Simulation summary

low-density amorphous InGaZnO4 (5.53 g/cm³), O atom (bonded to 2 In, 1 Ga and 1 Zn; to 2 In and 1 Ga without the defect; 3.41 Å from the defect) at interstitial H (charge -1; as a hydroxyl; nearest metals Ga at 2.4 Å, In at 2.8 Å, In at 2.8 Å, Ga at 2.9 Å and Zn at 2.9 Å) by HSE06 on r2SCAN geometries (remark: such values missed their lab check; a learned potential made the glass; it may ionize in a larger cell; metals trap two of the electrons, and in HSE06 such forms are almost never as stable as charge +1; includes a lasting rearrangement of the glass) => ¹⁷O quadrupolar coupling constant C_Q 4.36 MHz
amorphous SiO2 film surface with an areal OH density of 4.1/nm², reaction [C2H3O2]* + HfCp(NMe2)3 → NMe2* + [C2H3O2]Hf(C5H5)(NMe2)2 (HfCp(NMe2)3 = (cyclopentadienyl)tris(dimethylamido)hafnium) at a full inhibitor layer of acetic acid (bound by AcOH + OH* → C2H3O2* + H2O; 3.4 per nm²), 1.45 nm² supercell by r2SCAN+rVV10 (remark: not checked against measurements; one patch of a glass that a learned potential made; the separated products may be too high; the slab has a lower form) => energy of the separated products relative to the separated reactants -0.44 eV
clean monoclinic HfO2(001) surface, surface O atom (bonded to W of the adsorbate; 2.8 Å above the adsorbate-free surface's top heavy atom) beside reacted WF6 (split into F5OW (with O from the slab, on Hf) and F (on Hf)), surface concentration Γ = 0.95 nm⁻² by HSE06 ΔSCF on r2SCAN+rVV10 geometries (remark: its lab check passed, but had no case like this; the surface is metastable, as it has a lower form; other products may be lower; less sure, as electrons probably drifted into a level that the hole pulls down) => binding energy Eb of the oxygen 1s level with respect to the vacuum level of the surface without adsorbates (calibrated to one measured line) 538.55 eV, O 1s binding energy shift relative to the substrate peak 2.50 eV